1. [Ni(H$_{3}$SiO$_{4}$)$_{2}$(H$_{2}$O)$_{4}$] in water, octahedral, triplet, ligand bound by 1 O and 1 OH, protonated at O ×5 and coordinated O; ligand, in any protonation state: silicate: ωB97M-V/SMD//B3LYP-D4 with no outer waters ligand O–Ni Wiberg bond order 0.21, Wiberg bond order from Ni to the ligand's OH 0.14, min. Ni–O(aqua) Wiberg bond order (WBO) 0.15, largest Ni–water Wiberg bond order 0.17